Compound	Space group	Case	Theory	Remark	Specific surface energy [J m⁻²]
WMoC2	P-6m2	(11-20) surface, 5.8 Å film	PET-MAD-S 1.6 (machine-learned potential)	-	3.69
Ta$_4$VC$_5$	Immm	(010) facet, film thickness 8.8 Å	DFT (PBE)	doubtful: it includes the strain energy of another functional's geometry	1.53
Zr$_4$PtZn	C2/m	(100) facet, film thickness 10.9 Å	DFT-LDA	doubtful: it includes the strain energy of another functional's geometry	2.44
ZrTiO$_4$	P2/c	(010) facet, film thickness 11.0 Å	DFT (PBE)	-	1.48